Relaxed structures from a DFT study of perovskite SrHfO3 with 1 Bi for Sr and 1 Li for Sr in 8 formula units; lowest arrangement found, stress-free

They can include metastable forms, forms that only their symmetry keeps from distorting, and reference structures, such as a clean host or a free molecule. Many lattices were held, and may come from another functional. Learned potentials proposed many of the starting structures, and made any amorphous part.

A crystal, started in the perovskite structure (BiHf8LiSr6O24), loosely relaxed in PBEsol with the lattice free:
{"group": "Pm", "cell": {"a": 8.093, "b": 8.108, "c": 8.162, "beta": 90.69}, "sites": [["Bi", "1a", 0.5188, 0, 0.9818], ["Hf", "2c", 0.2437, 0.2499, 0.749], ["Hf", "2c", 0.2556, 0.2491, 0.251], ["Hf", "2c", 0.7537, 0.254, 0.752], ["Hf", "2c", 0.7547, 0.2471, 0.2639], ["Li", "1a", 0.0704, 0, 0.4356], ["O", "1a", 0.2133, 0, 0.2228], ["O", "1a", 0.3045, 0, 0.7862], ["O", "1a", 0.687, 0, 0.7503], ["O", "1a", 0.8078, 0, 0.2892], ["O", "1b", 0.2028, 0.5, 0.7204], ["O", "1b", 0.2786, 0.5, 0.3004], ["O", "1b", 0.7119, 0.5, 0.2286], ["O", "1b", 0.7708, 0.5, 0.8133], ["O", "2c", 0.0013, 0.2912, 0.2207], ["O", "2c", 0.2103, 0.2045, 0.5037], ["O", "2c", 0.2842, 0.2875, 0.0041], ["O", "2c", 0.4971, 0.2902, 0.7253], ["O", "2c", 0.5028, 0.2159, 0.3004], ["O", "2c", 0.7056, 0.2069, 0.0107], ["O", "2c", 0.7786, 0.2972, 0.5113], ["O", "2c", 0.9969, 0.2208, 0.8083], ["Sr", "1a", 0.4776, 0, 0.5151], ["Sr", "1a", 0.9866, 0, 0.0197], ["Sr", "1b", 0.0157, 0.5, 0.475], ["Sr", "1b", 0.0209, 0.5, 0.9954], ["Sr", "1b", 0.5116, 0.5, 0.9892], ["Sr", "1b", 0.5173, 0.5, 0.4942]]}

A crystal, started in the perovskite structure (BiHf8LiSr6O24), relaxed in PBEsol with the lattice free:
{"group": "Pm", "cell": {"a": 8.097, "b": 8.159, "c": 8.11, "beta": 90.71}, "sites": [["Bi", "1b", 0.4585, 0.5, 0.0189], ["Hf", "2c", 0.2469, 0.2452, 0.7477], ["Hf", "2c", 0.2482, 0.245, 0.2569], ["Hf", "2c", 0.7459, 0.2527, 0.7507], ["Hf", "2c", 0.7547, 0.2494, 0.2541], ["Li", "1a", 0.9147, 0, 0.5611], ["O", "1a", 0.2029, 0, 0.7505], ["O", "1a", 0.2872, 0, 0.2681], ["O", "1a", 0.7215, 0, 0.2097], ["O", "1a", 0.7814, 0, 0.7889], ["O", "1b", 0.2447, 0.5, 0.2025], ["O", "1b", 0.3059, 0.5, 0.7845], ["O", "1b", 0.7221, 0.5, 0.6969], ["O", "1b", 0.7913, 0.5, 0.2866], ["O", "2c", 0.0006, 0.2937, 0.7862], ["O", "2c", 0.0043, 0.2339, 0.1955], ["O", "2c", 0.222, 0.3001, 0.501], ["O", "2c", 0.3059, 0.2383, 0.0008], ["O", "2c", 0.4991, 0.207, 0.7082], ["O", "2c", 0.5044, 0.2773, 0.2934], ["O", "2c", 0.7094, 0.289, 0.9992], ["O", "2c", 0.793, 0.2013, 0.5016], ["Sr", "1a", 0.0015, 0, 0.9984], ["Sr", "1a", 0.5088, 0, 0.9851], ["Sr", "1a", 0.5256, 0, 0.4819], ["Sr", "1b", 0.48, 0.5, 0.5063], ["Sr", "1b", 0.9802, 0.5, 0.0169], ["Sr", "1b", 0.9861, 0.5, 0.5246]]}

A crystal, started in the perovskite structure (BiHf8LiSr6O24), relaxed in r2SCAN+rVV10 with the lattice free:
{"group": "Pm", "cell": {"a": 8.101, "b": 8.174, "c": 8.113, "beta": 90.59}, "sites": [["Bi", "1b", 0.4554, 0.5, 0.0147], ["Hf", "2c", 0.2466, 0.2448, 0.7468], ["Hf", "2c", 0.2483, 0.2449, 0.257], ["Hf", "2c", 0.7468, 0.2522, 0.751], ["Hf", "2c", 0.7542, 0.2491, 0.2542], ["Li", "1a", 0.9152, 0, 0.5594], ["O", "1a", 0.2046, 0, 0.7487], ["O", "1a", 0.2829, 0, 0.2653], ["O", "1a", 0.7247, 0, 0.2105], ["O", "1a", 0.7811, 0, 0.7873], ["O", "1b", 0.2485, 0.5, 0.2027], ["O", "1b", 0.3032, 0.5, 0.7842], ["O", "1b", 0.7232, 0.5, 0.6998], ["O", "1b", 0.7852, 0.5, 0.2876], ["O", "2c", 0.001, 0.2924, 0.7867], ["O", "2c", 0.0044, 0.2371, 0.1975], ["O", "2c", 0.2223, 0.2994, 0.5008], ["O", "2c", 0.3053, 0.24, 0.0004], ["O", "2c", 0.4993, 0.2092, 0.7091], ["O", "2c", 0.5041, 0.2722, 0.2945], ["O", "2c", 0.7113, 0.2857, 0.9996], ["O", "2c", 0.7941, 0.2025, 0.5019], ["Sr", "1a", 0.0007, 0, 0.0001], ["Sr", "1a", 0.5093, 0, 0.9866], ["Sr", "1a", 0.5238, 0, 0.4829], ["Sr", "1b", 0.4829, 0.5, 0.5047], ["Sr", "1b", 0.9799, 0.5, 0.0159], ["Sr", "1b", 0.9858, 0.5, 0.5224]]}

A crystal, started in the perovskite structure (BiHf8LiSr6O24), relaxed in LDA with the lattice free:
{"group": "Pm", "cell": {"a": 8.024, "b": 8.085, "c": 8.04, "beta": 90.82}, "sites": [["Bi", "1b", 0.4637, 0.5, 0.02], ["Hf", "2c", 0.2467, 0.2452, 0.7474], ["Hf", "2c", 0.2481, 0.2454, 0.2565], ["Hf", "2c", 0.7458, 0.2525, 0.7511], ["Hf", "2c", 0.7556, 0.2489, 0.2549], ["Li", "1a", 0.9198, 0, 0.5673], ["O", "1a", 0.196, 0, 0.7435], ["O", "1a", 0.2886, 0, 0.2704], ["O", "1a", 0.7203, 0, 0.2085], ["O", "1a", 0.7828, 0, 0.7923], ["O", "1b", 0.2437, 0.5, 0.2001], ["O", "1b", 0.3083, 0.5, 0.7851], ["O", "1b", 0.7201, 0.5, 0.6959], ["O", "1b", 0.7929, 0.5, 0.2877], ["O", "2c", 0.0037, 0.2335, 0.1928], ["O", "2c", 0.2213, 0.3031, 0.5006], ["O", "2c", 0.3047, 0.2337, 0.0002], ["O", "2c", 0.4986, 0.2044, 0.7075], ["O", "2c", 0.5045, 0.2791, 0.2934], ["O", "2c", 0.706, 0.2922, 0.9996], ["O", "2c", 0.7943, 0.1993, 0.5025], ["O", "2c", 0.9999, 0.2958, 0.787], ["Sr", "1a", 0.0068, 0, 0.9975], ["Sr", "1a", 0.5098, 0, 0.9844], ["Sr", "1a", 0.5264, 0, 0.4807], ["Sr", "1b", 0.4782, 0.5, 0.5067], ["Sr", "1b", 0.9803, 0.5, 0.0179], ["Sr", "1b", 0.9856, 0.5, 0.5265]]}
